compound; functional; remark; result
P63/mmc Cd(0001) on I41/amd BaCu2O2(100); r²SCAN+rVV10; this method failed a lab check: work of separation; work of separation 0.915 J/m2
Sb(0001) on GeO2(0001) (quartz structure); r²SCAN+rVV10; this method failed a lab check: a work of adhesion's change between two substrates; "work of separation 0.230 J/m2; work of adhesion (limited to the metal's work of cohesion) 0.225 J/m2; equilibrium contact angle 105 degrees"